Computed values

[DFT-r2SCAN] Ga₃VO₇ (R3m, rhombohedral): hole effective mass in the ab plane = 2.5 m_e, hole effective mass along [001] = 2.4 m_e
[r²SCAN+U+rVV10] BaPb2MnBr8 (P2/m): ⟨q_Bader⟩(Ba) = 1.58 e, ⟨q_Bader⟩(Pb) = 1.22 e, ⟨q_Bader⟩(Mn) = 1.38 e, ⟨q_Bader⟩(Br) = -0.68 e
[r²SCAN+rVV10] RuPdSb₆ (C2/m, monoclinic): DOS(EF) (with SOC) = 0.014 per eV per atom
[DFT-r2SCAN] Ce₂MnCoSb₂O₂ (Pm, monoclinic): magnetic moment per atom = 0.00 μB per atom